First-principles data

HgZnS2 (space group Pmn21, orthorhombic)
functional: PBEsol
calculated min. direct gap: 0.456 eV

CsBC (space group P-6m2, hexagonal)
functional: r2SCAN
softest optical mode frequency at q = 0 (negative if unstable): 123.2 cm⁻¹

ZrGe2O6 (space group P-31m)
functional: LDA
remark: doubtful
CBM effective mass: 0.78 m_0

TaCr (space group Pm-3m, cubic)
functional: LDA
calculated bandgap energy: 0.0 eV